Calculated properties

1. Ni(iPr-dad)2 adsorbed on Ni/Si-terminated NiSi(111) precovered with 0.6 iPr-dad per nm², 1.54 nm² cell, iPr-dad: 1,4-diisopropyl-1,4-diazabutadiene: rev-vdW-DF2 (remark: the layer rearranges into a higher form than its reference, and a lower one may exist) shortest bond from adsorbate C to surface Si 2.03 Å, shortest bond from adsorbate N to surface Si 1.91 Å, longest C-C bond length within the adsorbate 1.54 Å, longest Ni-N bond length within the adsorbate 2.18 Å, longest C-N bond length within the adsorbate 1.52 Å
2. thermal ALD of Ni2Al3 on Al-terminated Ni2Al3(10-11) from NiCp(NO), then Al(CH3)2Cl, then H2, doses: 10 Pa for 2 s then 100 Pa for 10 s then 100 Pa for 10 s, with 5 s purges: a mean-field microkinetic model on RPBE//rev-vdW-DF2 (worse than guessing on published processes) (remark: this model missed its lab check; growth from the precursor alone may be false; the model has no sink for the precursor's carbon, so any that stays limits growth; saturation is unsure, as dense layers rebuild the surface; the cycles deposit an excess of the co-reactant's metal, with solid AlN favoured; the co-reactant alone keeps depositing its own metal) net Al growth per cycle (400 °C) 130 atoms/nm², net Ni growth per cycle (400 °C) 0.00 atoms/nm²
3. amorphous In-Zn oxide (In:Zn = 2:1), Zn atom (bonded to 5 O; to 4 O without the defect; 2.64 Å from the defect) at interstitial H (charge -1; as a hydroxyl; nearest metals Zn at 2.4 Å, In at 2.5 Å, Zn at 2.6 Å, In at 2.8 Å and In at 3.1 Å): DFT (r2SCAN) (remark: not checked against measurements; a learned potential made the glass; metals trap two of the electrons, and in HSE06 such forms are almost never as stable as charge +1; includes a lasting rearrangement of the glass; without the cell's charged background, about 0.2 eV higher per unit of positive charge; with the core hole its sign may differ) initial-state Zn 1s binding-energy shift (relative to its element's mean in the defect-free film) 0.05 eV, initial-state Zn 1s binding-energy shift (relative to the same atom without the defect) -0.19 eV
4. Co substituting for Cu at the coincidence interface of Al-terminated θ-CuAl₂(001) with N-terminated WC-type TaN(0001), one solute per 1.08 nm² of interface, lattice-matched at 3:15 surface cells with a 15° twist, mismatch strain of 0.1% and -3.7% taken up by TaN: DFT (PBEsol) (remark: not checked against measurements; an idealized interface, with no sites tried inside the TaN) segregation energy from a substitutional site in bulk CuAl2 (negative if bound) (most stable site) 0.21 eV